Calculated properties

Ti2NiZn5 (I4/mmm), neutral Ti-on-Zn antisite (next to 4 Ni and 8 Zn), 32-atom cell, from the pure elements by r2SCAN+rVV10 => ΔE_f 0.01 eV
monoclinic In3Ga3Al2N8 (Pm), neutral nitrogen-site vacancy (site 8 of 8), relative to the pure elements, supercell of 32 atoms by PET-OMat-S (machine-learned potential) => ΔE_f 2.35 eV